According to r2SCAN+rVV10, a freestanding Hf0.5Zr0.5O2 membrane with (111) faces and 5 cation layers, derived from the polar oIII polymorph (Pca2_1) (c as the polar axis, Hf layers alternating with Zr layers, each surface carrying 1 adsorbed HF per 45 Å²) (remark: not checked against measurements) has an average net cation charge from Bader analysis in cation layer 1, counted from the face with positive bound charge of 2.66 e, an average net cation charge from Bader analysis in cation layer 2, counted from the face with positive bound charge of 2.67 e, an average net cation charge from Bader analysis in cation layer 3, counted from the face with positive bound charge of 2.67 e, an average net cation charge from Bader analysis in cation layer 4, counted from the face with positive bound charge of 2.67 e and an average net cation charge from Bader analysis in cation layer 5, counted from the face with positive bound charge of 2.67 e.
According to r2SCAN+rVV10, a free-standing (100) film of 6 cation layers cut from antipolar orthorhombic (Pbca) ZrO2 (indexed on a 10.1 × 5.3 × 5.1 Å cell, with 2 × (O added as a peroxide) on each face per 27 Å² cell) (remark: not checked against measurements) has a ⟨q_Bader⟩ of cations in cation layer 1 (surface layer = 1, average of both faces) of 2.60 e, a ⟨q_Bader⟩ of cations in cation layer 2 (surface layer = 1, average of both faces) of 2.68 e and a ⟨q_Bader⟩ of cations in cation layer 3 (surface layer = 1, average of both faces) of 2.68 e.
According to r2SCAN+rVV10, a free-standing (110) film of 8 cation layers cut from polar orthorhombic (Pca21) HfO2 (polar axis c, with 3 × (O replaced by 2 F) on each face per 36 Å² cell) (remark: not checked against measurements; it may have no barrier to the lower form; only metastable) has a ⟨q_Bader⟩ of cations in cation layer 1 (surface layer = 1, average of both faces) of 2.72 e, a ⟨q_Bader⟩ of cations in cation layer 2 (surface layer = 1, average of both faces) of 2.70 e, a ⟨q_Bader⟩ of cations in cation layer 3 (surface layer = 1, average of both faces) of 2.68 e and a ⟨q_Bader⟩ of cations in cation layer 4 (surface layer = 1, average of both faces) of 2.66 e.